Calculated properties

A vacancy of Zn next to a vacancy of Zn in wurtzite ZnO (P63mc) was studied in HSE06 (remark: the host may rearrange around v_Zn–v_Zn(0)), where its net spin moment (charge 0) equals 2 μB.